Compound	Space group	Case	Method	Result
Ca2Ni2In	C2/c	-	DFT-r2SCAN	magnetic moment 0.00 μB/atom
AlNiTa4(1 1 2) surface	P4/mcc	no spin	DFT-r2SCAN	work function 4.32 eV